First-principles data

crystal	symmetry	theory	result
AuSbAs	P2$_{1}$3, no. 198	r²SCAN+rVV10	density 9.69 g cm⁻³; formation energy with respect to competing phases 15 meV per atom; atomisation energy per atom 3.25 eV atom⁻¹; D(E$_{F}$) 0.44 per eV per atom
Sc$_{6}$BiTe$_{5}$	C2/m, no. 12	r²SCAN+rVV10	density 6.06 g cm⁻³; formation energy with respect to competing phases 63 meV per atom; atomisation energy per atom 4.56 eV atom⁻¹; D(E$_{F}$) 0.67 per eV per atom
sodalite-type Al$_{6}$Sr$_{4}$O$_{12}$Te	-	r²SCAN	density 3.33 g cm⁻³; formation energy with respect to competing phases -14 meV per atom; atomisation energy per atom 6.06 eV atom⁻¹
NbTi$_{2}$C$_{3}$	Immm, no. 71	r²SCAN	density 5.91 g cm⁻³; formation energy with respect to competing phases -4 meV per atom; atomisation energy per atom 7.34 eV atom⁻¹; D(E$_{F}$) 0.27 per eV per atom
Ge3TeSe2	P-3m1	optB86b-vdW	density 5.49 g cm⁻³; formation energy with respect to competing phases 21 meV per atom; D(E$_{F}$) 0.09 per eV per atom
Sn$_{2}$Ba	P-3m1, no. 164	rev-vdW-DF2	density 5.87 g cm⁻³; formation energy with respect to competing phases -11 meV per atom; D(E$_{F}$) 0.04 per eV per atom
In$_{2}$Ti$_{3}$	R-3m, no. 166	r²SCAN	density 6.52 g cm⁻³; formation energy with respect to competing phases 38 meV per atom; atomisation energy per atom 3.97 eV atom⁻¹; D(E$_{F}$) 0.49 per eV per atom
Cr$_{5}$Ba$_{5}$O$_{14}$	P-3m1, no. 164	r²SCAN	density 5.71 g cm⁻³; formation energy with respect to competing phases -10 meV per atom; atomisation energy per atom 5.51 eV atom⁻¹
CdAg$_{2}$SiS$_{4}$	Pna2$_{1}$, no. 33	r²SCAN	density 4.50 g cm⁻³; formation energy with respect to competing phases -16 meV per atom; atomisation energy per atom 3.49 eV atom⁻¹
VTa$_{4}$MgO$_{12}$	P1, no. 1	r²SCAN+U	density 7.58 g cm⁻³; formation energy with respect to competing phases 65 meV per atom
VSe$_{2}$	P-6m2, no. 187	r²SCAN+rVV10	density 5.63 g cm⁻³; formation energy with respect to competing phases 6 meV per atom; atomisation energy per atom 4.30 eV atom⁻¹
Mn$_{12}$Cu$_{5}$Li$_{7}$O$_{32}$	R3, no. 146	r²SCAN+U	density 4.69 g cm⁻³; formation energy with respect to competing phases 18 meV per atom; D(E$_{F}$) 0.20 per eV per atom
MgCu$_{2}$SiSe$_{2}$S$_{2}$	C2, no. 5	r²SCAN	density 4.14 g cm⁻³; formation energy with respect to competing phases 22 meV per atom; atomisation energy per atom 3.88 eV atom⁻¹
Cr$_{4}$SmLa$_{3}$O$_{12}$	Pm, no. 6	r²SCAN+U	density 6.87 g cm⁻³; formation energy with respect to competing phases 5 meV per atom
MgZrB2O6	R-3	r²SCAN	density 3.93 g cm⁻³; formation energy with respect to competing phases 14 meV per atom; atomisation energy per atom 6.70 eV atom⁻¹
SiTeS	C2/m, no. 12	r²SCAN	density 3.17 g cm⁻³; atomisation energy per atom 3.70 eV atom⁻¹
In3Sn10Bi3	P-62m	r²SCAN+rVV10	density 7.78 g cm⁻³; formation energy with respect to competing phases 193 meV per atom; atomisation energy per atom 2.96 eV atom⁻¹; D(E$_{F}$) 0.46 per eV per atom
TlLaSe2	R-3m	r²SCAN+rVV10	density 6.57 g cm⁻³; formation energy with respect to competing phases -4 meV per atom; atomisation energy per atom 4.64 eV atom⁻¹
Rb2Pd3Se4	Fddd	r²SCAN+rVV10	density 5.67 g cm⁻³; formation energy with respect to competing phases -58 meV per atom; atomisation energy per atom 3.68 eV atom⁻¹
Al$_{4}$LuLa	R-3m, no. 166	r²SCAN+rVV10	density 5.69 g cm⁻³; formation energy with respect to competing phases 15 meV per atom; atomisation energy per atom 4.50 eV atom⁻¹; D(E$_{F}$) 0.55 per eV per atom
Ni3Mo2O8(TeO3)	C2/m	r²SCAN+U	density 5.40 g cm⁻³; formation energy with respect to competing phases -4 meV per atom
Na$_{2}$CsAsO$_{4}$	I-42m, no. 121	r²SCAN+rVV10	density 4.02 g cm⁻³; formation energy with respect to competing phases 28 meV per atom; atomisation energy per atom 4.08 eV atom⁻¹
AlZn$_{2}$AgS$_{4}$	I-42m, no. 121	r²SCAN	density 4.02 g cm⁻³; formation energy with respect to competing phases 13 meV per atom; atomisation energy per atom 3.58 eV atom⁻¹
Sc$_{2}$BaO$_{2}$	I4/mmm, no. 139	r²SCAN+rVV10	density 3.56 g cm⁻³; formation energy with respect to competing phases 154 meV per atom; atomisation energy per atom 5.73 eV atom⁻¹; D(E$_{F}$) 0.34 per eV per atom